Computed values

TASK gives CsCdCl₃ (cesium cadmium chloride) in P6₃/mmc, no. 194 a calculated difference between the minimum direct gap and the fundamental gap with the TASK functional of 0.00 eV.
TASK gives LiBaPO₄ (lithium barium phosphate) in P6₃, no. 173 a calculated difference between the minimum direct gap and the fundamental gap with the TASK functional of 0.15 eV.